Crystal & System & Theory & Remark & Result \\
\hline
gaseous Sb(OEt)2 & name: diethoxoantimony & binary-encounter-Bethe (BEB) theory on G0W0 levels//ωB97X-D3(BJ) & not checked against measurements & total cross section for ionization by electron impact at 8 eV 0.0632 Å²; total cross section for ionization by electron impact at 10 eV 0.393 Å²; total cross section for ionization by electron impact at 12 eV 1.17 Å²; total cross section for ionization by electron impact at 15 eV 3.13 Å²; total cross section for ionization by electron impact at 20 eV 7.46 Å²; total cross section for ionization by electron impact at 30 eV 13.8 Å² \\
gaseous Hf(EtCp)(NMe2)3 & name: tris(dimethylamido)(ethylcyclopentadienyl)hafnium & binary-encounter-Bethe (BEB) theory on G0W0 levels//ωB97X-D3(BJ) & not checked against measurements & total cross section for ionization by electron impact at 8 eV 0.178 Å²; total cross section for ionization by electron impact at 10 eV 1.86 Å²; total cross section for ionization by electron impact at 12 eV 4.07 Å²; total cross section for ionization by electron impact at 15 eV 9.27 Å²; total cross section for ionization by electron impact at 20 eV 20.3 Å²; total cross section for ionization by electron impact at 30 eV 35.9 Å² \\
gaseous GaMe(NMe2)2 & name: bis(dimethylamido)(methyl)gallium & binary-encounter-Bethe (BEB) theory on G0W0 levels//ωB97X-D3(BJ) & not checked against measurements & total cross section for ionization by electron impact at 8 eV 0.0306 Å²; total cross section for ionization by electron impact at 10 eV 0.648 Å²; total cross section for ionization by electron impact at 12 eV 1.55 Å²; total cross section for ionization by electron impact at 15 eV 3.70 Å²; total cross section for ionization by electron impact at 20 eV 8.94 Å²; total cross section for ionization by electron impact at 30 eV 16.4 Å² \\
gaseous Ru(C4H6)(CO) & name: (butadiene)(carbonyl)ruthenium & binary-encounter-Bethe (BEB) theory on Hartree-Fock orbitals with an ωB97M-V threshold & not checked against measurements & total cross section for ionization by electron impact at 8 eV 0.0623 Å² \\